Calculated properties

| compound | space group | functional | direct-transition absorption coefficient α(589 nm) [per μm] | ideal solar cell efficiency for a 0.5 μm thick absorber with direct absorption only [%] |
|---|---|---|---|---|
| Ba2 O6 Pu1 Ta1 | #225 | r2SCAN shifted to the HSE06 gap | 9.4 | 22.1 |
| spinel Er2CdS4 | - | r2SCAN shifted to the HSE06 gap | 0.16 | 12.4 |
| double perovskite Cs2AgInBr6 | Fm-3m | r2SCAN+rVV10 shifted to the HSE06 gap | 0.79 | 14.8 |
| half-Heusler LiAlSn | F-43m | r2SCAN shifted to the HSE06 gap | 34 | 3.8 |
| Ca8 N4 Pd1 | #216 | r2SCAN shifted to the HSE06 gap | 34 | 2.7 |
| Al1 Au1 Gd1 Li1 | #216 | r2SCAN shifted to the HSE06 gap | 70 | 8.6 |
| Ca1 Cu3 O4 | #223 | r2SCAN shifted to the HSE06 gap | 0.00 | 6.1 |
| As1 Cr1 Se1 | #198 | r2SCAN shifted to the HSE06 gap | 8.8 | 18.9 |
| Ir1 Mg1 O6 Sr2 | #225 | r2SCAN shifted to the HSE06 gap | 0.80 | 14.5 |
| TlPt3O4 | Fm-3m | r2SCAN shifted to the HSE06 gap + SOC | 2.7 | 24.9 |
| ordered Ga0.25Al0.75P | #215 | r2SCAN shifted to the HSE06 gap | 0.00 | 8.3 |
| Ca8 N4 Pt1 | #216 | r2SCAN shifted to the HSE06 gap | 2.5 | 23.1 |
| ZrAuAl | F-43m | r2SCAN shifted to the HSE06 gap | 41 | 27.7 |
| Cs2 O6 Pu1 Sr1 | #225 | r2SCAN shifted to the HSE06 gap + SOC | 0.00 | 17.5 |
| Pt1 Se1 Sn1 | #198 | r2SCAN shifted to the HSE06 gap | 50 | 19.8 |
| zinc-blende BePo | F-43m | r2SCAN shifted to the HSE06 gap + SOC | 2.6 | 20.9 |